Simulation summary

With M11-L, we obtain for monoclinic Ge2Mg2S3Te in Cm an optical absorption threshold at 10 per micron of 2.434 eV, a reflectivity at 589 nm of 32.38 %, a n at 589 nm of 3.639, an extinction coefficient k at 589 nm of 0.074, a n at 193 nm of 1.844 and an extinction coefficient k at 193 nm of 2.012.
Calculations on CsCdBrCl2 in P4/mmm with DFT (r2SCAN) (remark: doubtful: the cell and its end members may not have kept one structure) yield a mixing energy relative to CsCdCl3 and CsCdBr3 in the Pm-3m structure of 6.071 meV atom⁻¹.
Calculations on orthorhombic C3MoY3 in Cmcm with hybrid DFT (HSE06) yield a N(E) within ~0.4 eV of EF of 0.344 states/eV per atom, a Voigt–Reuss–Hill shear modulus of 67.65 GPa, a Young's modulus (Voigt–Reuss–Hill average) of 171.2 GPa and a Voigt-Reuss-Hill Poisson ratio ν_VRH of 0.266.
With SevenNet-0 (machine-learned potential), we obtain for Co3CuAl3 in R3m an E_form of -0.1 eV/atom.
With DFT (LDA), we obtain for the (100) surface of TiNbO4 in Pmma (7.8 Å film) a N(E) within ~0.2 eV of EF of 0.592 states/eV per atom, a spin polarization near the Fermi level of 8.62 % and a maximum local spin moment of 0.534 μ_B.
With DFT (r2SCAN), we obtain for cubic CuSeTe(001) surface in P2_13 (thickness t = 6.3 Å) an average nearest-neighbor distance ⟨dNN⟩ of 2.530 Å, a film thickness measured between the outermost atomic centers of 4.709 Å and a smallest interatomic separation of 2.478 Å.
Calculations on cubic Cl6Rb2Re(111) surface in Fm-3m (thickness t = 5.7 Å) with HSEsol (remark: not the ground state) yield an electron affinity of 3.6 eV.
With vdW-DF-cx, we obtain for AlB2-type BaGa2 a N(E) within ~0.2 eV of EF of 0.630 states/eV per atom and a Fermi-surface average of vF of 3.181 10⁵ m/s.
Calculations on a substitutional copper impurity at the cadmium site (Cu_Cd) in hexagonal BaCdOSe in P6_3mc (1/8 substitution) with hybrid DFT (HSE06) (remark: doubtful: it includes the strain energy of another functional's geometry) yield an energy of substitution of 1.6 eV.
Calculations on a substitutional arsenic impurity at the germanium site (As_Ge) (6-fold site) in titanite-type CaGe2O5 in C2/c (1/8 substitution) with DFT (PBEsol) yield an energy of substitution of 2.7 eV.
Calculations on cubic AlGaNb6 in Pm-3 with hybrid DFT (HSE06) yield a calculated bandgap of 0.0 eV.
Calculations on a substitutional rhenium impurity at the manganese site (Re_Mn) in cubic Cu4MnPd in F-43m (1/4 substitution) with hybrid DFT (HSE06) (remark: doubtful: it includes the strain energy of another functional's geometry) yield an energy of substitution of 2.7 eV.
Calculations on Bi substituting for Sb (site 1 of 2) in Sc8SnSb5 in I-4 (1 in 10) with TM yield a N(E) within ~0.4 eV of EF of 0.923 states/eV per atom.
Calculations on S substituting for P (site 1 of 3) in Ta5NbAs3P3 in P3m1 (1 in 9) with r2SCAN+SOC yield a N(E) within ~0.4 eV of EF of 0.177 states/eV per atom.
With HSEsol, we obtain for a neutral interstitial lithium atom (Li_i) in trigonal AtCsMnO6 in P312 (simulation box of 27 atoms) (remark: doubtful) a calculated widest gap in the density of states around EF of 1.191 eV.
With DFT (PBEsol), we obtain for a neutral Ti vacancy (site 2 of 3) in H2Ti6O13 in C2/m (42-atom cell) a net magnetic moment of the simulation cell (spin only) of 4 μ_B and a maximum local spin moment of 0.645 μ_B.
Calculations on orthorhombic MoRhTi3 in Cmcm with DFT (r2SCAN) yield a V/N of 15 A^3/atom.
With PET-OMat-S (machine-learned potential), we obtain for Cd substituting for Sn in alpha-PbO2-type SnO2 in Pbcn (1 in 8) an energy of substitution of 5.2 eV.
Calculations on a substitutional gallium impurity at the cobalt site (Ga_Co) in Heusler AlCo2Ta (1/16 substitution) with OFR2 yield a N(E) within ~0.4 eV of EF of 0.270 states/eV per atom, a spin polarization near the Fermi level of 35.17 %, a net magnetic moment of the simulation cell (spin only) of 16 μ_B and a maximum local spin moment of 1.144 μ_B.
Calculations on tetragonal AuPtW(100) surface in P4/nmm (thickness t = 4.2 Å) with TM yield a WF of 4.8 eV.
With TM, we obtain for CdHg3S2TeSe in Amm2 a calculated bandgap of 0.0 eV.
Calculations on a substitutional scandium impurity at the titanium site (Sc_Ti) (site 1 of 2) in 6H-BTO (1/6 substitution) with optB86b-vdW (remark: doubtful: the cell's symmetry or starting geometry may have kept it from a lower structure) yield a calculated widest gap in the density of states around EF of 2.089 eV and a calculated E_gap (HOMO-LUMO) of 0.000 eV. Experimentally, BaTiO3 (P4mm) has a band gap of 3.3 eV (n-type).
With hybrid DFT (HSE06), we obtain for a (001) film of SrNi2In2 (about 10 Å thick (on the ordered crystal's own axes), with Al for the outermost In) a calculated bandgap of 0.0 eV.
With SOGGA, we obtain for the (100) surface of BiSO in I4/mmm (7.8 Å film) (remark: doubtful: it includes the strain energy of another functional's geometry) a specific surface energy of 0.6 J m⁻².